Relaxed structures from a DFT study of Ag on Mo's site in free-standing monolayer 2H-MoSe2

They can include metastable forms and reference structures, such as a clean host or a free molecule. Learned potentials proposed many of the starting structures, and made any amorphous part.

A slab (AgMo35Se72, charge -2, net moment 5 μB), relaxed in HSE06:
108
Lattice="19.6876 0 0 -9.8438 17.05 0 0 0 19" pbc="T T F"
Se -0.026 2.093 7.803
Se 1.644 4.814 7.835
Se -1.65 4.852 7.805
Se -3.285 7.603 7.848
Se 0.002 7.621 7.846
Se 3.282 7.595 7.847
Se -4.901 10.404 7.848
Se -1.633 10.423 7.844
Se 1.632 10.423 7.845
Se 4.901 10.404 7.849
Se -6.467 13.195 7.805
Se -3.243 13.241 7.845
Se 3.243 13.239 7.847
Se 6.483 13.207 7.825
Se -0.001 13.252 7.845
Se -8.044 15.981 7.804
Se 8.072 16.027 7.848
Se -4.853 16.066 7.834
Se -1.626 16.094 7.847
Se 1.617 16.092 7.849
Se 4.835 16.06 7.825
Se 3.256 1.88 7.883
Se 6.563 1.892 7.854
Se 9.846 1.895 7.854
Se 13.132 1.889 7.856
Se 16.451 1.861 7.905
Se 4.92 4.737 7.854
Se 8.205 4.737 7.854
Se 11.489 4.735 7.856
Se 14.772 4.733 7.856
Se 6.564 7.579 7.854
Se 9.845 7.582 7.856
Se 13.126 7.578 7.853
Se 8.202 10.428 7.856
Se 11.485 10.427 7.856
Se 9.837 13.316 7.905
Ag 0.303 0.175 9.493
Mo 4.924 2.842 9.5
Mo 8.205 2.841 9.501
Mo 11.486 2.838 9.502
Mo 14.764 2.842 9.503
Mo -1.644 3.05 9.5
Mo 1.634 2.969 9.499
Mo -3.284 5.727 9.502
Mo -0.005 5.75 9.501
Mo 3.286 5.716 9.501
Mo 6.563 5.685 9.501
Mo 9.846 5.684 9.502
Mo 13.13 5.686 9.502
Mo -4.918 8.527 9.502
Mo -1.641 8.548 9.502
Mo 1.642 8.545 9.501
Mo 4.916 8.522 9.502
Mo 8.202 8.528 9.502
Mo 11.489 8.528 9.502
Mo -6.526 11.343 9.502
Mo 6.526 11.338 9.503
Mo -3.261 11.355 9.502
Mo -0.002 11.365 9.502
Mo 3.259 11.353 9.502
Mo 9.844 11.365 9.503
Mo -8.025 14.101 9.501
Mo 8.045 14.146 9.505
Mo -4.866 14.17 9.501
Mo -1.622 14.199 9.501
Mo 1.618 14.196 9.502
Mo 4.86 14.172 9.504
Mo 6.429 16.943 9.506
Mo -6.455 16.98 9.499
Mo -3.25 17.037 9.501
Mo -0.006 17.046 9.502
Mo 3.239 17.033 9.503
Se 3.255 1.879 11.114
Se 6.561 1.892 11.147
Se 9.845 1.895 11.15
Se 13.131 1.889 11.149
Se 16.452 1.863 11.101
Se 4.92 4.736 11.147
Se 8.204 4.737 11.149
Se 11.488 4.736 11.148
Se 14.773 4.734 11.148
Se 6.564 7.579 11.15
Se 9.845 7.581 11.148
Se 8.202 10.427 11.149
Se 11.486 10.427 11.148
Se 9.839 13.316 11.101
Se -0.025 2.086 11.192
Se 1.644 4.811 11.166
Se -1.649 4.851 11.197
Se -3.284 7.603 11.156
Se 0.002 7.62 11.157
Se 3.281 7.593 11.156
Se 13.126 7.578 11.152
Se -4.901 10.404 11.156
Se -1.633 10.423 11.159
Se 1.632 10.422 11.159
Se 4.901 10.403 11.156
Se -6.467 13.197 11.197
Se -3.243 13.241 11.157
Se 3.242 13.238 11.158
Se 6.481 13.205 11.183
Se -0.002 13.252 11.159
Se -8.049 15.984 11.192
Se 8.066 16.023 11.168
Se -4.855 16.067 11.165
Se -1.627 16.095 11.156
Se 1.616 16.093 11.156
Se 4.833 16.06 11.183

A slab (AgMo35Se72, charge -2, net moment 1 μB), relaxed in HSE06:
108
Lattice="19.6876 0 0 -9.8438 17.05 0 0 0 19" pbc="T T F"
Se -0.014 2.098 7.796
Se -1.652 4.82 7.829
Se 1.647 4.814 7.84
Se -6.493 13.208 7.83
Se 6.503 13.215 7.844
Se -8.032 15.988 7.796
Se -4.85 16.069 7.84
Se 4.854 16.073 7.844
Se 3.263 1.884 7.886
Se 6.565 1.893 7.859
Se 9.846 1.893 7.86
Se 13.125 1.888 7.863
Se 16.423 1.866 7.889
Se 4.922 4.739 7.859
Se 8.205 4.737 7.861
Se 11.487 4.735 7.862
Se 14.768 4.734 7.862
Se -3.284 7.597 7.854
Se -0.001 7.613 7.853
Se 3.281 7.597 7.854
Se 6.563 7.58 7.861
Se 9.845 7.58 7.862
Se 13.126 7.577 7.86
Se -4.905 10.405 7.854
Se -1.635 10.422 7.853
Se 1.633 10.423 7.853
Se 4.902 10.407 7.854
Se 8.199 10.422 7.863
Se 11.486 10.422 7.862
Se -3.25 13.241 7.853
Se 3.254 13.244 7.856
Se 0 13.252 7.853
Se 9.83 13.288 7.889
Se 8.097 16.04 7.872
Se -1.623 16.093 7.854
Se 1.621 16.091 7.854
Ag 0.362 0.207 9.49
Mo 4.926 2.844 9.505
Mo 8.205 2.84 9.508
Mo 11.483 2.839 9.509
Mo 14.761 2.841 9.509
Mo -1.671 2.989 9.506
Mo 1.641 2.968 9.503
Mo -3.287 5.72 9.509
Mo -0.002 5.738 9.507
Mo 3.287 5.718 9.507
Mo 6.563 5.685 9.508
Mo 9.845 5.684 9.509
Mo 13.127 5.685 9.509
Mo -4.917 8.526 9.509
Mo -1.642 8.543 9.509
Mo 1.64 8.543 9.508
Mo 4.916 8.525 9.509
Mo 8.201 8.524 9.509
Mo 11.488 8.525 9.509
Mo -6.531 11.342 9.509
Mo 6.526 11.338 9.51
Mo -3.265 11.355 9.509
Mo -0.002 11.365 9.509
Mo 3.263 11.356 9.51
Mo 9.843 11.362 9.51
Mo -8.089 14.107 9.506
Mo -4.874 14.179 9.507
Mo -1.625 14.198 9.508
Mo 1.623 14.197 9.51
Mo 4.875 14.181 9.511
Mo 8.094 14.151 9.513
Mo -6.45 16.987 9.503
Mo -3.247 17.037 9.507
Mo -0.002 17.044 9.509
Mo 3.24 17.032 9.51
Mo 6.46 16.982 9.513
Se 3.261 1.883 11.121
Se 16.425 1.87 11.13
Se 9.834 13.289 11.13
Se 6.563 1.893 11.154
Se 9.844 1.893 11.157
Se 13.125 1.889 11.156
Se -0.013 2.085 11.204
Se 4.921 4.737 11.154
Se 8.204 4.736 11.155
Se 11.487 4.735 11.156
Se 14.769 4.734 11.156
Se -1.65 4.818 11.185
Se 1.646 4.809 11.171
Se -3.284 7.597 11.163
Se -0.001 7.611 11.163
Se 3.281 7.595 11.162
Se 6.562 7.578 11.157
Se 9.845 7.579 11.156
Se 13.126 7.577 11.158
Se -4.905 10.406 11.164
Se -1.635 10.422 11.165
Se 1.633 10.422 11.165
Se 4.902 10.406 11.165
Se 8.199 10.422 11.156
Se 11.486 10.422 11.156
Se -6.495 13.211 11.184
Se -3.251 13.243 11.163
Se 3.253 13.244 11.164
Se 6.502 13.213 11.178
Se -0.001 13.252 11.165
Se -8.044 15.996 11.202
Se 8.088 16.035 11.163
Se -4.854 16.071 11.172
Se -1.625 16.093 11.162
Se 1.62 16.091 11.165
Se 4.851 16.073 11.178

A slab (AgMo35Se72, charge +1, net moment 4 μB), relaxed in HSE06:
108
Lattice="19.6876 0 0 -9.8438 17.05 0 0 0 19" pbc="T T F"
Se 6.58 1.899 7.848
Se 9.855 1.895 7.847
Se 13.138 1.891 7.848
Se 0.042 2.085 7.809
Se 4.94 4.749 7.847
Se 8.216 4.734 7.848
Se 11.495 4.73 7.849
Se 14.774 4.726 7.848
Se -1.639 4.798 7.838
Se 1.665 4.815 7.828
Se -3.285 7.59 7.847
Se 0.001 7.608 7.845
Se 3.289 7.597 7.843
Se 6.57 7.573 7.846
Se 9.852 7.566 7.848
Se 13.13 7.567 7.847
Se -4.922 10.415 7.847
Se -1.646 10.427 7.846
Se 1.632 10.424 7.845
Se 4.908 10.402 7.843
Se 8.2 10.396 7.847
Se 11.489 10.401 7.848
Se -6.545 13.245 7.834
Se 3.255 13.245 7.845
Se 6.506 13.2 7.828
Se -3.28 13.26 7.849
Se -0.01 13.261 7.845
Se 8.059 15.97 7.808
Se -8.153 16.073 7.848
Se -4.899 16.095 7.834
Se -1.638 16.104 7.847
Se 1.628 16.099 7.847
Se 4.869 16.07 7.838
Se 3.303 1.912 7.858
Se 16.446 1.871 7.874
Se 9.84 13.233 7.858
Mo 3.349 0.004 9.5
Mo 6.571 0 9.5
Mo 9.843 0.003 9.5
Ag 19.512 0.101 9.5
Mo 8.219 2.841 9.5
Mo 11.497 2.835 9.5
Mo 14.783 2.831 9.5
Mo -1.601 2.931 9.5
Mo 4.946 2.857 9.5
Mo 1.701 2.959 9.5
Mo -3.283 5.697 9.5
Mo 0.008 5.724 9.5
Mo 3.301 5.716 9.5
Mo 6.577 5.685 9.499
Mo 9.855 5.676 9.5
Mo 13.136 5.674 9.5
Mo -1.643 8.539 9.5
Mo 1.644 8.538 9.5
Mo 4.926 8.522 9.5
Mo 8.209 8.511 9.5
Mo 11.492 8.511 9.5
Mo 14.763 8.524 9.5
Mo 6.544 11.332 9.5
Mo 9.843 11.337 9.5
Mo -6.559 11.358 9.5
Mo -3.284 11.366 9.5
Mo -0.007 11.37 9.5
Mo 3.271 11.357 9.5
Mo 8.132 14.096 9.5
Mo 11.514 14.147 9.5
Mo -4.922 14.208 9.5
Mo -1.642 14.211 9.5
Mo 1.627 14.203 9.5
Mo 4.891 14.18 9.5
Mo 3.268 17.044 9.5
Mo 6.505 16.97 9.5
Se 3.303 1.912 11.141
Se 16.446 1.871 11.127
Se 9.84 13.233 11.141
Se -3.28 13.26 11.15
Se 6.58 1.899 11.151
Se 9.855 1.895 11.153
Se 13.138 1.891 11.152
Se 0.043 2.085 11.192
Se 4.94 4.749 11.152
Se 8.216 4.734 11.152
Se 11.495 4.73 11.151
Se 14.774 4.726 11.152
Se -1.639 4.798 11.162
Se 1.665 4.815 11.172
Se -3.285 7.59 11.152
Se 0.001 7.608 11.155
Se 3.289 7.597 11.156
Se 6.57 7.573 11.153
Se 9.852 7.567 11.152
Se 13.13 7.567 11.153
Se -4.922 10.416 11.152
Se -1.646 10.427 11.154
Se 1.632 10.424 11.154
Se 4.908 10.402 11.156
Se 8.2 10.396 11.152
Se 11.489 10.401 11.151
Se -6.545 13.245 11.165
Se 3.255 13.244 11.154
Se 6.506 13.2 11.172
Se -0.01 13.261 11.154
Se 8.059 15.97 11.191
Se -8.152 16.073 11.151
Se -4.899 16.095 11.165
Se -1.638 16.104 11.152
Se 1.628 16.099 11.152
Se 4.868 16.07 11.162

A slab (AgMo35Se72, net moment 5 μB), relaxed in HSE06:
108
Lattice="19.6876 0 0 -9.8438 17.05 0 0 0 19" pbc="T T F"
Se 9.847 1.898 7.849
Se 0.002 2.041 7.818
Se 4.929 4.743 7.85
Se 8.208 4.739 7.85
Se 14.764 4.742 7.85
Se -1.644 4.794 7.833
Se 1.65 4.792 7.834
Se -3.282 7.592 7.847
Se 0.003 7.602 7.847
Se 3.287 7.592 7.847
Se 6.567 7.578 7.849
Se 13.126 7.578 7.849
Se -4.91 10.412 7.847
Se -1.634 10.423 7.846
Se 1.64 10.423 7.846
Se 4.915 10.412 7.847
Se 11.489 10.415 7.85
Se -6.514 13.229 7.833
Se 6.52 13.229 7.832
Se -3.259 13.251 7.847
Se 0.003 13.258 7.846
Se 3.264 13.251 7.848
Se -8.075 16.031 7.817
Se 8.083 16.033 7.822
Se -4.869 16.083 7.834
Se -1.626 16.1 7.847
Se 1.631 16.101 7.847
Se 4.873 16.082 7.832
Se 3.283 1.895 7.867
Se 6.572 1.897 7.85
Se 13.122 1.897 7.85
Se 16.413 1.895 7.868
Se 11.486 4.738 7.85
Se 9.847 7.577 7.85
Se 8.204 10.415 7.85
Se 9.848 13.266 7.868
Ag 0.009 0.004 9.5
Mo 9.846 0.002 9.5
Mo 4.934 2.848 9.5
Mo 8.209 2.844 9.5
Mo 11.484 2.844 9.5
Mo 14.759 2.849 9.5
Mo -1.66 2.938 9.5
Mo 1.667 2.935 9.5
Mo -3.285 5.707 9.5
Mo 0.002 5.716 9.5
Mo 3.29 5.707 9.5
Mo 6.568 5.687 9.5
Mo 9.847 5.685 9.5
Mo 13.126 5.687 9.5
Mo -4.92 8.526 9.5
Mo -1.64 8.537 9.5
Mo 1.645 8.537 9.5
Mo 4.925 8.526 9.5
Mo 8.205 8.523 9.5
Mo 11.488 8.523 9.5
Mo -6.544 11.351 9.5
Mo -3.27 11.361 9.5
Mo 0.003 11.368 9.5
Mo 3.276 11.361 9.5
Mo 6.549 11.352 9.5
Mo 9.847 11.357 9.5
Mo -8.129 14.143 9.5
Mo 8.135 14.141 9.5
Mo -4.892 14.193 9.5
Mo -1.628 14.206 9.5
Mo 1.633 14.206 9.5
Mo 4.898 14.194 9.5
Mo -6.469 17.026 9.5
Mo -3.256 17.046 9.5
Mo 3.262 17.045 9.5
Mo 6.47 17.024 9.5
Se 3.283 1.895 11.133
Se 16.413 1.895 11.132
Se 8.204 10.415 11.15
Se 9.848 13.266 11.132
Se 6.572 1.897 11.15
Se 9.847 1.898 11.151
Se 13.122 1.897 11.15
Se 0.002 2.041 11.182
Se 4.929 4.743 11.15
Se 8.208 4.739 11.15
Se 11.486 4.738 11.15
Se 14.764 4.742 11.15
Se -1.644 4.794 11.167
Se 1.65 4.792 11.166
Se -3.282 7.592 11.153
Se 0.003 7.602 11.153
Se 3.287 7.592 11.153
Se 6.567 7.578 11.151
Se 9.847 7.577 11.15
Se 13.126 7.578 11.151
Se -4.91 10.412 11.153
Se -1.634 10.423 11.154
Se 1.64 10.423 11.154
Se 4.915 10.412 11.153
Se 11.489 10.415 11.15
Se -6.514 13.229 11.167
Se 6.52 13.229 11.168
Se -3.259 13.251 11.153
Se 0.003 13.258 11.154
Se 3.264 13.251 11.153
Se -8.075 16.031 11.183
Se 8.083 16.033 11.178
Se -4.869 16.083 11.166
Se -1.626 16.1 11.154
Se 1.631 16.101 11.154
Se 4.873 16.082 11.168

A slab (AgMo35Se72, net moment 5 μB), relaxed in HSE06:
108
Lattice="19.6876 0 0 -9.8438 17.05 0 0 0 19" pbc="T T F"
Se 6.57 1.896 7.85
Se 9.845 1.897 7.848
Se 13.12 1.896 7.849
Se 0.001 2.039 7.817
Se 4.927 4.742 7.849
Se 8.206 4.738 7.849
Se 11.484 4.738 7.85
Se 14.763 4.742 7.849
Se -1.645 4.792 7.832
Se 1.648 4.791 7.833
Se -3.283 7.591 7.846
Se 0.001 7.601 7.846
Se 3.286 7.591 7.846
Se 6.566 7.578 7.849
Se 9.845 7.577 7.85
Se 13.125 7.578 7.848
Se -4.911 10.411 7.847
Se -1.636 10.422 7.845
Se 1.639 10.422 7.845
Se 4.914 10.411 7.846
Se -6.516 13.229 7.834
Se 6.52 13.229 7.833
Se -3.26 13.251 7.847
Se 0.001 13.258 7.846
Se 3.263 13.251 7.847
Se -8.077 16.031 7.818
Se 8.082 16.033 7.819
Se -4.87 16.081 7.834
Se -1.627 16.1 7.847
Se 1.63 16.1 7.847
Se 4.873 16.081 7.833
Se 3.281 1.894 7.867
Se 16.41 1.894 7.868
Se 8.202 10.414 7.85
Se 11.488 10.414 7.85
Se 9.846 13.264 7.868
Ag 0.004 0.002 9.5
Mo 9.845 0.001 9.5
Mo 4.932 2.848 9.5
Mo 8.208 2.843 9.5
Mo 11.482 2.843 9.5
Mo 14.757 2.848 9.499
Mo -1.662 2.936 9.499
Mo 1.665 2.935 9.5
Mo -3.286 5.706 9.499
Mo 0.001 5.716 9.499
Mo 3.289 5.706 9.499
Mo 6.566 5.686 9.5
Mo 9.845 5.684 9.5
Mo 13.124 5.686 9.499
Mo -4.921 8.525 9.5
Mo -1.641 8.536 9.499
Mo 1.644 8.536 9.499
Mo 4.924 8.525 9.5
Mo 8.203 8.522 9.5
Mo 11.487 8.522 9.5
Mo -6.545 11.351 9.5
Mo -3.272 11.361 9.5
Mo 0.001 11.367 9.499
Mo 3.274 11.36 9.5
Mo 6.548 11.351 9.5
Mo 9.845 11.356 9.5
Mo -8.131 14.143 9.501
Mo 8.135 14.142 9.5
Mo -4.893 14.193 9.5
Mo -1.629 14.205 9.5
Mo 1.632 14.205 9.5
Mo 4.896 14.193 9.5
Mo -6.47 17.024 9.5
Mo -3.258 17.045 9.5
Mo 3.261 17.045 9.5
Mo 6.471 17.023 9.5
Se 3.281 1.894 11.133
Se 6.57 1.896 11.15
Se 13.12 1.896 11.15
Se 16.41 1.895 11.132
Se 4.927 4.742 11.15
Se 8.206 4.738 11.15
Se 11.484 4.738 11.15
Se 14.763 4.742 11.15
Se 9.845 7.577 11.15
Se 9.846 13.264 11.133
Se 9.845 1.897 11.151
Se 0.001 2.039 11.182
Se -1.645 4.792 11.166
Se 1.648 4.791 11.166
Se -3.283 7.591 11.153
Se 0.001 7.601 11.152
Se 3.285 7.591 11.153
Se 6.565 7.577 11.151
Se 13.125 7.577 11.151
Se -4.911 10.411 11.153
Se -1.636 10.422 11.154
Se 1.638 10.422 11.154
Se 4.914 10.411 11.153
Se 8.202 10.414 11.15
Se 11.488 10.414 11.15
Se -6.516 13.229 11.167
Se 6.52 13.229 11.167
Se -3.26 13.25 11.153
Se 0.001 13.258 11.154
Se 3.263 13.25 11.153
Se -8.077 16.031 11.183
Se 8.082 16.033 11.181
Se -4.87 16.081 11.166
Se -1.627 16.1 11.153
Se 1.63 16.1 11.153
Se 4.873 16.081 11.167

A slab (AgMo35Se72, charge -1, net moment 4 μB), relaxed in HSE06:
108
Lattice="19.6876 0 0 -9.8438 17.05 0 0 0 19" pbc="T T F"
Se 6.564 1.893 7.85
Se -0.013 2.073 7.792
Se 4.922 4.738 7.85
Se -1.653 4.803 7.832
Se 1.646 4.796 7.837
Se -3.287 7.593 7.845
Se -0.003 7.604 7.845
Se 3.28 7.591 7.845
Se 6.561 7.577 7.85
Se 13.121 7.575 7.85
Se -4.912 10.407 7.845
Se -1.639 10.42 7.844
Se 1.632 10.421 7.844
Se 4.904 10.407 7.844
Se 8.199 10.418 7.85
Se -6.51 13.217 7.83
Se -3.26 13.245 7.845
Se 3.255 13.246 7.845
Se 6.51 13.219 7.839
Se -0.003 13.253 7.844
Se -8.058 16.002 7.793
Se 8.064 16.02 7.813
Se -4.869 16.077 7.836
Se -1.63 16.095 7.845
Se 1.621 16.093 7.844
Se 4.861 16.078 7.84
Se 3.269 1.888 7.872
Se 9.843 1.893 7.85
Se 13.122 1.891 7.85
Se 16.422 1.873 7.874
Se 8.203 4.735 7.85
Se 11.483 4.734 7.85
Se 14.763 4.734 7.851
Se 9.842 7.576 7.85
Se 11.482 10.418 7.85
Se 9.833 13.284 7.874
Ag 0.249 0.146 9.501
Mo 4.926 2.844 9.499
Mo 8.204 2.84 9.499
Mo 11.482 2.84 9.499
Mo 14.762 2.84 9.499
Mo 1.647 2.94 9.499
Mo -1.658 2.953 9.5
Mo -3.293 5.712 9.499
Mo -0.003 5.726 9.499
Mo 3.287 5.71 9.499
Mo 6.562 5.684 9.499
Mo 9.843 5.682 9.499
Mo 13.123 5.682 9.499
Mo -4.923 8.524 9.499
Mo -1.645 8.537 9.499
Mo 1.638 8.537 9.499
Mo 4.916 8.524 9.499
Mo 8.201 8.523 9.499
Mo 11.483 8.523 9.499
Mo -6.543 11.343 9.499
Mo 6.534 11.338 9.499
Mo -3.273 11.357 9.499
Mo -0.004 11.364 9.499
Mo 3.266 11.357 9.499
Mo 9.84 11.363 9.499
Mo -8.114 14.135 9.499
Mo -4.887 14.184 9.499
Mo -1.632 14.2 9.499
Mo 1.625 14.199 9.499
Mo 4.881 14.184 9.499
Mo 8.114 14.158 9.499
Mo -6.473 17.006 9.499
Mo -3.256 17.041 9.499
Mo -0.004 17.045 9.499
Mo 3.243 17.039 9.499
Mo 6.476 16.998 9.499
Se 3.269 1.888 11.126
Se 6.564 1.893 11.148
Se 9.843 1.893 11.148
Se 13.122 1.891 11.148
Se 16.422 1.873 11.124
Se 4.922 4.738 11.148
Se 8.202 4.735 11.148
Se 11.482 4.734 11.148
Se 14.763 4.734 11.148
Se 6.561 7.577 11.148
Se 9.842 7.576 11.148
Se 13.121 7.575 11.148
Se 8.199 10.418 11.148
Se 11.482 10.418 11.148
Se 9.833 13.284 11.123
Se -0.012 2.074 11.208
Se -1.653 4.804 11.166
Se 1.646 4.796 11.161
Se -3.287 7.593 11.153
Se -0.003 7.605 11.153
Se 3.28 7.591 11.153
Se -4.912 10.407 11.153
Se -1.639 10.42 11.154
Se 1.632 10.421 11.153
Se 4.904 10.407 11.154
Se -6.51 13.217 11.167
Se -3.26 13.245 11.153
Se 3.255 13.246 11.153
Se 6.51 13.219 11.158
Se -0.003 13.253 11.153
Se -8.058 16.002 11.205
Se 8.064 16.02 11.184
Se -4.869 16.077 11.162
Se -1.63 16.095 11.153
Se 1.621 16.093 11.154
Se 4.861 16.078 11.158

A slab (AgMo35Se72, charge +1, net moment 4 μB), relaxed in rev-vdW-DF2:
108
Lattice="19.8217 0 0 -9.9108 17.1661 0 0 0 19" pbc="T T F"
Se 3.266 1.885 7.846
Se 6.596 1.907 7.825
Se 9.902 1.909 7.824
Se 13.2 1.914 7.825
Se 16.498 1.926 7.832
Se -0.047 2.088 7.79
Se -1.675 4.843 7.805
Se 1.651 4.821 7.818
Se 4.949 4.759 7.825
Se 8.251 4.764 7.826
Se 11.551 4.768 7.825
Se 14.849 4.781 7.824
Se -3.31 7.647 7.822
Se 3.308 7.64 7.825
Se 6.604 7.62 7.824
Se 9.905 7.62 7.825
Se 13.208 7.625 7.824
Se 0.001 7.656 7.823
Se -4.943 10.475 7.822
Se -1.643 10.495 7.823
Se 1.658 10.498 7.824
Se 4.959 10.488 7.826
Se 8.257 10.474 7.826
Se 11.565 10.469 7.825
Se -6.554 13.293 7.804
Se -3.28 13.338 7.823
Se 6.596 13.339 7.813
Se 9.917 13.324 7.831
Se 0.01 13.353 7.824
Se 3.306 13.352 7.828
Se -8.122 16.079 7.786
Se -4.91 16.185 7.818
Se -1.64 16.21 7.825
Se 1.652 16.216 7.826
Se 4.94 16.208 7.813
Se 8.215 16.186 7.829
Mo 6.62 -0.001 9.499
Mo 9.912 0.005 9.5
Mo 13.211 0.004 9.5
Mo 16.458 0.014 9.5
Ag 0.176 0.101 9.5
Mo 1.616 2.933 9.5
Mo 4.939 2.851 9.499
Mo 8.248 2.857 9.499
Mo 11.549 2.862 9.5
Mo 14.844 2.877 9.5
Mo -1.716 2.973 9.501
Mo 3.309 5.733 9.5
Mo 6.598 5.714 9.5
Mo 9.901 5.716 9.5
Mo 13.202 5.725 9.5
Mo -3.322 5.751 9.5
Mo -0.01 5.756 9.5
Mo -1.654 8.595 9.5
Mo 1.656 8.595 9.5
Mo 4.96 8.582 9.5
Mo 8.253 8.57 9.5
Mo 11.559 8.57 9.5
Mo 14.861 8.58 9.5
Mo -6.591 11.413 9.5
Mo -3.294 11.436 9.5
Mo 0.007 11.448 9.5
Mo 3.309 11.445 9.5
Mo 6.609 11.439 9.5
Mo 9.913 11.417 9.5
Mo -8.194 14.193 9.499
Mo 8.241 14.246 9.5
Mo -4.931 14.28 9.5
Mo -1.639 14.302 9.5
Mo 1.655 14.309 9.5
Mo 4.96 14.308 9.5
Mo -6.562 17.099 9.5
Se 3.266 1.886 11.153
Se 6.596 1.907 11.174
Se 9.901 1.909 11.176
Se 13.199 1.914 11.175
Se 16.497 1.926 11.169
Se -0.047 2.092 11.214
Se -1.675 4.844 11.196
Se 1.651 4.821 11.181
Se 4.949 4.759 11.174
Se 8.251 4.763 11.174
Se 11.551 4.767 11.174
Se 14.849 4.781 11.175
Se -3.31 7.648 11.178
Se 3.308 7.639 11.175
Se 6.604 7.62 11.176
Se 9.905 7.619 11.174
Se 13.208 7.625 11.176
Se 0.001 7.656 11.176
Se -4.943 10.475 11.178
Se -1.643 10.495 11.176
Se 1.658 10.498 11.176
Se 4.959 10.488 11.174
Se 8.257 10.474 11.175
Se 11.565 10.469 11.175
Se -6.554 13.294 11.195
Se -3.28 13.338 11.176
Se 6.596 13.339 11.187
Se 9.917 13.324 11.169
Se 0.01 13.353 11.176
Se 3.306 13.352 11.172
Se -8.124 16.081 11.21
Se -4.909 16.186 11.181
Se -1.641 16.211 11.174
Se 1.652 16.216 11.174
Se 4.94 16.208 11.187
Se 8.215 16.186 11.172

A slab (AgMo35Se72, net moment 5 μB), relaxed in rev-vdW-DF2:
108
Lattice="19.8217 0 0 -9.9108 17.1661 0 0 0 19" pbc="T T F"
Se 3.302 1.906 7.84
Se 6.613 1.909 7.825
Se 9.912 1.909 7.825
Se 13.21 1.908 7.827
Se 16.521 1.905 7.843
Se 0 2.043 7.798
Se -1.657 4.817 7.81
Se 1.657 4.817 7.809
Se 4.96 4.772 7.825
Se 8.261 4.769 7.826
Se 11.562 4.769 7.827
Se 14.863 4.771 7.827
Se -3.306 7.639 7.824
Se 0 7.649 7.824
Se 3.306 7.639 7.823
Se 6.609 7.629 7.824
Se 9.911 7.628 7.826
Se 13.213 7.628 7.825
Se -4.948 10.483 7.823
Se -1.649 10.492 7.822
Se 1.649 10.492 7.822
Se 4.948 10.483 7.823
Se 8.258 10.486 7.827
Se 11.564 10.486 7.826
Se -6.567 13.322 7.81
Se -3.286 13.341 7.824
Se 0 13.348 7.822
Se 3.287 13.341 7.825
Se 6.568 13.323 7.811
Se 9.911 13.355 7.842
Se -8.14 16.145 7.797
Se 8.139 16.146 7.8
Se -4.909 16.192 7.809
Se -1.641 16.21 7.824
Se 1.642 16.209 7.824
Se 4.91 16.192 7.811
Ag 0.002 -0.001 9.499
Mo 9.911 0.001 9.499
Mo -1.676 2.948 9.5
Mo 1.677 2.947 9.499
Mo 4.965 2.866 9.498
Mo 8.263 2.861 9.498
Mo 11.56 2.861 9.499
Mo 14.858 2.866 9.5
Mo -3.308 5.739 9.499
Mo 0.001 5.749 9.499
Mo 3.309 5.739 9.498
Mo 6.609 5.725 9.498
Mo 9.911 5.722 9.498
Mo 13.213 5.724 9.499
Mo -4.957 8.582 9.499
Mo -1.653 8.592 9.499
Mo 1.654 8.592 9.498
Mo 4.957 8.582 9.498
Mo 8.258 8.58 9.499
Mo 11.564 8.581 9.499
Mo -6.594 11.431 9.499
Mo -3.297 11.438 9.498
Mo 0 11.444 9.499
Mo 3.297 11.438 9.499
Mo 6.594 11.431 9.499
Mo 9.911 11.436 9.499
Mo -8.196 14.241 9.5
Mo 8.198 14.241 9.501
Mo -4.931 14.292 9.499
Mo -1.643 14.302 9.499
Mo 1.643 14.302 9.499
Mo 4.932 14.292 9.5
Mo -6.518 17.145 9.498
Mo 6.518 17.143 9.502
Mo -3.286 17.162 9.498
Mo 3.286 17.161 9.5
Se 3.303 1.906 11.157
Se 6.613 1.909 11.171
Se 9.911 1.909 11.173
Se 13.209 1.909 11.173
Se 16.521 1.906 11.158
Se 0.001 2.043 11.2
Se -1.657 4.818 11.189
Se 1.658 4.817 11.188
Se 4.96 4.772 11.171
Se 8.26 4.769 11.17
Se 11.561 4.769 11.171
Se 14.863 4.772 11.173
Se -3.306 7.64 11.174
Se 0 7.65 11.173
Se 3.307 7.639 11.173
Se 6.609 7.628 11.172
Se 9.911 7.628 11.171
Se 13.213 7.629 11.173
Se -4.948 10.483 11.174
Se -1.649 10.492 11.175
Se 1.649 10.492 11.175
Se 4.948 10.482 11.174
Se 8.258 10.485 11.172
Se 11.564 10.485 11.172
Se -6.566 13.322 11.188
Se -3.286 13.341 11.174
Se 0 13.347 11.175
Se 3.286 13.34 11.175
Se 6.568 13.322 11.189
Se 9.912 13.355 11.158
Se -8.139 16.145 11.201
Se 8.141 16.145 11.203
Se -4.909 16.193 11.189
Se -1.642 16.21 11.174
Se 1.641 16.209 11.175
Se 4.908 16.192 11.191
